Computed values

## cubic yttrium fluoride (YF3) in Pm-3m, cubic
r2SCAN results
ΔEf: -4.4 eV atom⁻¹
expt.: YF3 (Pnma): formation enthalpy = -1720.8 kJ/mol